Simulation summary

| crystal | space group | method | D_calc [g/cm³] | signed distance to the hull of all other phases (positive above) [meV atom⁻¹] | cohesive energy [eV per atom] | N(E_F) [per eV per atom] | measured |
|---|---|---|---|---|---|---|---|
| Ge4La3Rh4 | #71 | r2SCAN | 8.24 | -17 | 5.45 | 0.48 | density = 8.32 g/cm³ (U3Ni4Si4 type) |